Calculated properties

WC predicts that Ag3Al5 (P4/mmm) has a density of states within about 0.2 eV of the Fermi energy of 0.336 states/eV per atom.
DFT (PBE) gives Mn6RuPtN2 (P4/mmm) ((001) biaxial strain, ε = +1.5%) (remark: doubtful) a density of states within about 0.2 eV of the Fermi energy of 0.707 states/eV per atom, a spin polarisation near the Fermi level of 10.22 % and a maximum local spin moment of 3.133 Bohr magnetons.
r2SCAN meta-GGA gives In2CN (R-3m) (same cell size and shape as Sc2CN) a density of states within about 0.2 eV of the Fermi energy of 0.379 states/eV per atom and an average vF of 5.358 10⁵ m/s.
r2SCAN meta-GGA predicts that CrFeCN (P3m1) ((0001) biaxial strain, ε = -2.4%) has a density of states within about 0.2 eV of the Fermi energy of 0.559 states/eV per atom, an average vF of 2.916 10⁵ m/s, a spin polarisation near the Fermi level of 33.51 % and a maximum local spin moment of 1.710 Bohr magnetons.
r2SCAN+SOC gives Ti6GaPb (P-6m2) (remark: doubtful) a density of states within about 0.2 eV of the Fermi energy of 0.751 states/eV per atom.
DFT (PBEsol) gives Zr2HfCN2 (I4/mmm) (same cell size and shape as Ti2HfCN2) a density of states within about 0.2 eV of the Fermi energy of 0.235 states/eV per atom, a Drude plasma energy ħω_p averaged over directions of 7.535 eV, an ωp (basal plane) of 7.700 eV, a c-axis Drude plasma frequency of 7.194 eV, a product of resistivity and electron mean free path, averaged over directions of 8.692 10⁻¹⁶ Ω m² and a ρλ figure of merit for basal-plane transport of 8.488 10⁻¹⁶ Ω m².
DFT-LDA predicts that Ga4Sb3Bi (P-43m) (+2.4% equibiaxial strain in (001), other strain components zero) has a density of states within about 0.2 eV of the Fermi energy of 0.038 states/eV per atom.
vdW-DF predicts that TiCuSb (P63/mmc) (same cell size and shape as TiCuBi) has a density of states within about 0.2 eV of the Fermi energy of 0.808 states/eV per atom, a spin polarisation near the Fermi level of 20.38 % and a maximum local spin moment of 0.914 Bohr magnetons.
r2SCAN meta-GGA gives Ge7Si (R3) a density of states within about 0.2 eV of the Fermi energy of 0.112 states/eV per atom.
DFT-LDA gives MAX-phase Ti2CGe (remark: doubtful) a density of states within about 0.2 eV of the Fermi energy of 0.415 states/eV per atom.
DFT (PBEsol) gives La2PdNiGa4 (Amm2) (-0.5% uniaxial strain parallel to [010]) a density of states within about 0.2 eV of the Fermi energy of 0.665 states/eV per atom, a strain energy per atom of 0.210 meV per atom and a uniaxial normal stress (compression negative) of -0.656 GPa.
DFT (PBEsol) gives LiRuIn2 (Fm-3m) ((110) biaxial strain, ε = +1.5%) a density of states within about 0.2 eV of the Fermi energy of 0.502 states/eV per atom, an average vF of 6.354 10⁵ m/s, a strain energy per atom of 4.644 meV per atom and a ⟨σ∥⟩ (tension positive) of 2.912 GPa.
DFT (PBEsol) gives C54 TiSi2 (Fddd) (+1.5% uniaxial strain along [010]) a density of states within about 0.2 eV of the Fermi energy of 0.367 states/eV per atom, a strain energy per atom of 2.999 meV per atom and a uniaxial normal stress (compression negative) of 4.780 GPa.
WC gives tetragonal La2CoO4 (I4/mmm) a density of states within about 0.2 eV of the Fermi energy of 0.327 states/eV per atom, a spin polarisation near the Fermi level of -73.59 % and a maximum local spin moment of 1.885 Bohr magnetons. Experimentally, La2CoO4 (phase not stated) has an ordered moment of 2.9 μB (single crystal, for Co, same in both magnetic phases, not corrected for zero-point reduction, neutron diffraction).
rSCAN gives InGa3N3As (P3m1) a density of states within about 0.2 eV of the Fermi energy of 0.110 states/eV per atom.
DFT (PBEsol) predicts that Cd5Al3 (Amm2) ((001) biaxial strain, ε = -1.5%) (remark: doubtful: the cells may differ in a second way, such as a distortion that only some of them made, so their differences needn't come from the stated change) has a density of states within about 0.2 eV of the Fermi energy of 0.356 states/eV per atom, a strain energy per atom of 2.352 meV per atom and a ⟨σ∥⟩ (tension positive) of -1.657 GPa.
r2SCAN+rVV10 predicts that Au (Im-3m) has a density of states within about 0.2 eV of the Fermi energy of 0.270 states/eV per atom, a C11 of 153.0 GPa, a C12 of 162.6 GPa and a C44 of 60.51 GPa.
r2SCAN meta-GGA predicts that TiNbO4 (Cmmm) has a density of states within about 0.2 eV of the Fermi energy of 0.553 states/eV per atom.
SCAN predicts that AgIn (P3m1) (remark: doubtful) has a density of states within about 0.2 eV of the Fermi energy of 0.298 states/eV per atom.
revPBE gives RuCo5 (P2/m) (uniaxial [010] strain of +1%, laterally clamped) a density of states within about 0.2 eV of the Fermi energy of 1.348 states/eV per atom, a spin polarisation near the Fermi level of -47.58 % and a maximum local spin moment of 1.841 Bohr magnetons.
DFT (PBEsol) predicts that ScTiCu2 (Pmm2) has a density of states within about 0.2 eV of the Fermi energy of 0.863 states/eV per atom, an average vF of 2.032 10⁵ m/s, a spin polarisation near the Fermi level of 24.66 % and a maximum local spin moment of 0.245 Bohr magnetons.
r2SCAN meta-GGA gives In2B3As2Sb3 (Cm) a density of states within about 0.2 eV of the Fermi energy of 0.323 states/eV per atom.
SCAN gives hexagonal FeSe (P63/mmc) a density of states within about 0.2 eV of the Fermi energy of 1.045 states/eV per atom, a spin polarisation near the Fermi level of -42.53 % and a maximum local spin moment of 2.852 Bohr magnetons.
r2SCAN meta-GGA gives NaAu4Sb2 (R-3m) (on the lattice of NaPt4Sb2) (remark: doubtful) a density of states within about 0.2 eV of the Fermi energy of 0.260 states/eV per atom.
DFT (PBE) gives Ru2IrNi (P2/m) (at 5 GPa) a density of states within about 0.2 eV of the Fermi energy of 1.196 states/eV per atom and an average vF of 3.956 10⁵ m/s.
r2SCAN meta-GGA gives AlS (I4/mcm) (at 2 GPa) (remark: doubtful) a density of states within about 0.2 eV of the Fermi energy of 0.059 states/eV per atom.
PBE+D3(BJ) gives TaNbS3Se (P3m1) ((0001) biaxial strain, ε = -0.8%) a density of states within about 0.2 eV of the Fermi energy of 0.824 states/eV per atom, a strain energy per atom of 2.128 meV per atom and a ⟨σ∥⟩ (tension positive) of -1.997 GPa.
r2SCAN meta-GGA gives Bi2RuAlO6 (P4/mmm) a density of states within about 0.2 eV of the Fermi energy of 0.333 states/eV per atom.
DFT (PBE) predicts that Ba2BiNbO6 (P4/mmm) (same cell size and shape as Sr2BiNbO6) has a density of states within about 0.2 eV of the Fermi energy of 0.131 states/eV per atom.
PW91 predicts that InAlO3 (Pm-3m) has a density of states within about 0.2 eV of the Fermi energy of 0.268 states/eV per atom.
r2SCAN meta-GGA predicts that NiSi (Pmmn) (+2.4% uniaxial strain parallel to [010]) has a density of states within about 0.2 eV of the Fermi energy of 0.249 states/eV per atom, an average vF of 5.900 10⁵ m/s, a strain energy per atom of 0.553 meV per atom and a uniaxial normal stress (compression negative) of 1.192 GPa.
r2SCAN meta-GGA gives W2NiAl5 (P4/mmm) a density of states within about 0.2 eV of the Fermi energy of 0.482 states/eV per atom, a spin polarisation near the Fermi level of -66.27 % and a maximum local spin moment of 0.488 Bohr magnetons.